First-principles data

formula	case	theory	remark	BE(Cu 2p3/2) relative to the Fermi edge with single-line experimental calibration [eV]	Cu 2p3/2 binding energy shift relative to the substrate peak [eV]
bare Cu(111)	surface Cu atom (bonded to H and 9 Cu; level with the adsorbate-free surface's top heavy atom; one of 3 alike) beside reacted SiH3Cl (split into ClH2Si (on Cu) and H (on Cu)), coverage 1.14 per nm²	RPBE ΔSCF on r2SCAN+rVV10 geometries	its lab check passed, but had no case like this; other products may be lower	932.75	-0.06